{"compound": "TaNbW4Mo2", "space_group": "P-4m2", "method": "r2SCAN", "average QTAIM charge of Ta [e]": 0.75, "average QTAIM charge of Nb [e]": 0.77, "average QTAIM charge of W [e]": -0.33, "average QTAIM charge of Mo [e]": -0.09}
{"compound": "HfTaSnC", "space_group": "P-3m1, trigonal", "method": "r2SCAN", "average QTAIM charge of Hf [e]": 1.63, "average QTAIM charge of Ta [e]": 1.36, "average QTAIM charge of Sn [e]": -0.84, "average QTAIM charge of C [e]": -2.15}
{"compound": "La5InGa2", "space_group": "I4/mcm", "method": "r2SCAN", "average QTAIM charge of La [e]": 1.04, "average QTAIM charge of In [e]": -2.00, "average QTAIM charge of Ga [e]": -1.59}
{"compound": "Na2BaNpCl8", "space_group": "P2/m, monoclinic", "method": "r2SCAN+U", "average QTAIM charge of Na [e]": 0.90, "average QTAIM charge of Ba [e]": 1.63, "average QTAIM charge of Np [e]": 2.38, "average QTAIM charge of Cl [e]": -0.73}